Computed values

Crystal; Space group; Functional; Theoretical band-gap energy [eV]
Cs3Ba2Ca8Ge4As2; I4/mmm; r²SCAN+rVV10; 0.00
LaRh6GeAs3; P-6m2; DFT-r2SCAN; 0.00
TlVO3; Pma2; DFT-r2SCAN; 2.96
Rb4CaCl6; R-3c; r²SCAN+rVV10; 5.66
Mo8Pd4CN5; P-6m2; DFT-r2SCAN; 0.00
Ca2CuMoO6; P-1; r²SCAN+U; 1.07
NaBiTeS; F-43m; DFT-HSE06; 1.96
K5Au3Hf4O12; C2/m; DFT-HSE06; 3.31